{"formula": "SrIr4In6", "sg": "I-42m", "xc": "r2SCAN", "free-carrier plasma frequency [eV]": 2.25, "root-mean-square Fermi velocity [×10⁵ m/s]": 2.58, "bulk resistivity × electron mean free path [×10⁻¹⁶ Ω m²]": 27.7, "minimum plasma energy ħω_p [eV]": 2.18, "Drude plasma energy (maximum over directions) [eV]": 2.37, "ρ × λ (best axis) [×10⁻¹⁶ Ω m²]": 25.5}
{"formula": "CaZnF5", "sg": "C2/c, monoclinic", "xc": "r2SCAN", "magnitude of the Zn quadrupole coupling constant [MHz]": 15.7, "frequency of the uppermost Zn NQR line [MHz]": 4.41}
{"formula": "Zr4Ni2In5", "sg": "P2/m", "xc": "r2SCAN", "stiffness matrix element C46 [GPa]": 2.1}
{"formula": "LiSrMgAu2", "sg": "I-4m2", "xc": "r2SCAN", "ΔHf [eV per atom]": -0.6}
{"formula": "Pt2AgGe4", "sg": "C2/m, monoclinic", "xc": "r2SCAN", "ΔHf [eV per atom]": -0.2}
{"formula": "Er4YAl15", "sg": "R-3m", "xc": "r2SCAN", "avg. Bader vol. (Er) [Å3]": 16.4, "avg. Bader vol. (Y) [Å3]": 16.0, "avg. Bader vol. (Al) [Å3]": 19.6}
{"formula": "Ca2NiIr4Ge3", "sg": "P-4m2, tetragonal", "xc": "r2SCAN", "nearest-neighbour bond length d(Ir–Ge) [angstrom]": 2.43, "nearest-neighbour bond length d(Ni–Ir) [angstrom]": 2.45, "nearest-neighbour bond length d(Ca–Ir) [angstrom]": 3.17}
{"formula": "Na4Y3InSe8", "sg": "R-3m, rhombohedral", "xc": "r2SCAN+rVV10", "electric field gradient Vzz at Y [×10²¹ V/m²]": 1.05, "ηQ(Y)": 0.18, "electric field gradient Vzz at In [×10²¹ V/m²]": -0.64, "ηQ(In)": 0.00, "magnitude of the In quadrupole coupling constant [MHz]": 11.9, "frequency of the uppermost In NQR line [MHz]": 1.98}
{"formula": "MnGaBrCl4", "sg": "C2/m, monoclinic", "xc": "r2SCAN+U+rVV10", "nearest-neighbour bond length d(Ga–Cl) [angstrom]": 2.12, "nearest-neighbour bond length d(Mn–Cl) [angstrom]": 2.47, "nearest-neighbour bond length d(Mn–Br) [angstrom]": 2.51}
{"formula": "Pt7AlSi2", "sg": "I4/mmm, tetragonal", "xc": "r2SCAN", "orbital-resolved DOS at EF for Pt 5d (eV⁻¹ per Pt atom)": 0.30, "orbital-resolved DOS at EF for Al 3p (eV⁻¹ per Al atom)": 0.17, "orbital-resolved DOS at EF for Si 3p (eV⁻¹ per Si atom)": 0.21}
{"formula": "Sr2IrPdIn4", "sg": "Amm2", "xc": "r2SCAN", "mean net atomic charge of Sr from Bader analysis [e]": 1.36, "mean net atomic charge of Ir from Bader analysis [e]": -1.52, "mean net atomic charge of Pd from Bader analysis [e]": -1.11, "mean net atomic charge of In from Bader analysis [e]": -0.02}
{"formula": "Ba3Po2Se", "sg": "P-3m1, trigonal", "xc": "r2SCAN shifted to the HSE06 gap with spin–orbit coupling", "refractive index at 589 nm (E ⊥ c)": 2.88, "real part of the refractive index for E ∥ c at 589 nm": 2.87}